First-principles data

PBEsol ΔSCF on HSE06 geometries gives an Al atom (bonded to 4 O at 1.73 to 1.85 Å; 2.5 Å from the defect's centre; 5.1 Å into the amorphous Al2O3 from the interface) at an O vacancy with added F (charge +1; 5.1 Å into the amorphous Al2O3 from the interface) in a stack of Al2O3 on In3GaZn2O8 (both amorphous) (remark: atoms' shifts narrowly missed their lab check; one small model of the interface; the frozen core made Al's shifts 12% off in test molecules) an Al 2p chemical shift relative to the same atom in the absence of the defect of 0.65 eV, an initial-state contribution to the Al 2p core-level shift relative to the same atom without the defect of 0.60 eV and a core-hole screening contribution to the Al 2p shift with respect to the same atom in the absence of the defect of 0.05 eV.